Computed values

compound; symmetry; functional; remark; result
RbScC2O6; R-3, rhombohedral; r2SCAN+D3(BJ); doubtful; hole effective mass (harmonic mean over directions) 2.928 mₑ
CsO4Br; F-43m; r2SCAN; doubtful; hole effective mass (harmonic mean over directions) 3.051 mₑ
ordered Mg0.25Cd0.75Se0.25S0.75; Amm2, orthorhombic; PBEsol; -; "hole effective mass (harmonic mean over directions) 0.309 mₑ; shear modulus (VRH average) 16.84 GPa; E_VRH 46.05 GPa; highest Gamma-point phonon wavenumber of the calculated cell 313.0 1/cm; νH 0.367; longitudinal acoustic velocity (polycrystalline average) 4.247 km/s"
ordered Rb1.5K1.5TeF; Fmmm, orthorhombic; PBEsol; -; "hole effective mass (harmonic mean over directions) 0.593 mₑ; shear modulus (VRH average) 13.67 GPa; E_VRH 33.76 GPa; highest Gamma-point phonon wavenumber of the calculated cell 232.5 1/cm; E_mix (ref. Rb3TeF and K3TeF, both Pm-3m) 7.183 meV per atom; νH 0.235"
Mg3CdO4; R-3m; LDA; doubtful; hole effective mass (harmonic mean over directions) 0.966 mₑ
InGa5ScN7; R3m; PBEsol; -; "hole effective mass (harmonic mean over directions) 0.641 mₑ; shear modulus (VRH average) 69.45 GPa; E_VRH 183.2 GPa; single-crystal elastic constant C11 297.3 GPa; single-crystal elastic constant C12 112.5 GPa"
Zn8S3SeTe4; P3m1; r2SCAN; -; hole effective mass (harmonic mean over directions) 0.295 mₑ
Be2F3I; Cm, monoclinic; LDA; doubtful; hole effective mass (harmonic mean over directions) 1.545 mₑ
ordered RbCd0.5Zn0.5F3; Fm-3m, cubic; LDA; doubtful; hole effective mass (harmonic mean over directions) 1.027 mₑ
Cd6S2Te3Se; Cm, monoclinic; r2SCAN; -; "hole effective mass (harmonic mean over directions) 0.238 mₑ; shear modulus (VRH average) 14.94 GPa; E_VRH 40.51 GPa; highest Gamma-point phonon wavenumber of the calculated cell 263.6 1/cm; E_mix (ref. Cd3STe2 and Cd3SSe2, both P3m1) 5.226 meV per atom; νH 0.355"
KCa4Sb3; P4/mmm, tetragonal; r2SCAN; -; hole effective mass (harmonic mean over directions) 0.339 mₑ
KNbTe2; P63/mmc, hexagonal; r2SCAN; -; hole effective mass (harmonic mean over directions) 0.702 mₑ